| Formula | Space group | Case | Method | Result |
|---|---|---|---|---|
| SiGe | I-4m2 | - | PET-OMat-S (machine-learned potential) | min. optical phonon freq. at Γ (imag. as negative) 125.0 1/cm |
| Al4TeSeS2 | P3m1 | +1.5% uniaxial strain along [1-100] | PBE+D3(BJ) | calculated minimum direct band gap 0.944 eV |
| In2Al2As3Bi | R3m | - | SevenNet-0 (machine-learned potential) | atomic volume 28.4 Å³ per atom |
| KY3S3TeSe | P-6 | at the lattice parameters of AgY3S3TeSe | GGA-PBE | calculated minimum direct band gap 1.496 eV |
| RuCuAl4 | I422 | under uniaxial strain of +1% in the [110] direction, other dimensions fixed | optB88-vdW | D(E) averaged from about 0.2 eV below to about 0.2 eV above EF 0.518 states/eV per atom; energy relative to the unstrained structure 0.992 meV atom⁻¹; uniaxial normal stress (compression negative) 1.804 GPa |
| IrNi2Cu2Al5 | Cm | +1% biaxial strain in the (001) plane | GGA-PBE | largest Al–ligand distance in the first coordination shell 3.139 Å; relative change in the (001) interplanar spacing -0.652 % |
| Na2FeO3 | Cmc21 | biaxial ε∥ = +0.5%, (001) plane | SevenNet-0 (machine-learned potential) | energy relative to the unstrained structure 0.140 meV atom⁻¹; mean biaxial stress (tension positive) 0.320 GPa |
| MoWO6 | P4mm | - | GGA-PBEsol | atomic volume 13.9 Å³ per atom |
| Al (aluminum) | - | biaxial ε∥ = -3.6%, (110) plane | GGA-PBEsol | Fermi-level density of states 0.384 states/eV per atom; Fermi velocity averaged over the Fermi surface 14.71 10⁵ m/s; mean biaxial stress (tension positive) -5.020 GPa |
| Hf2Si2PBr | P4mm | on the lattice of Hf2Si2PCl | GGA-PBE | mean NN distance 2.652 Å; average of the 5 shortest interatomic distances from the Br site 2.760 Å |
| Pb2PdHgO4 | P4/mmm | on the lattice of Ba2PdHgO4 | LDA | calculated electronic band gap 0.00 eV |
| PdNiSi2 | P21/m | - | GGA-PBE | heat of formation -0.50 eV per atom |